(10-10) hexagonal SmPdP surface in P63/mmc, No. 194, PdP-terminated, with 2 Sm beneath | r²SCAN | directionally averaged tensile surface stress 1.6 N/m
(110) orthorhombic Mg3HgS4 surface in Pmn21, No. 31, HgS-terminated, with MgS beneath, from the bulk band edges | HSE | electron affinity χ 3.76 eV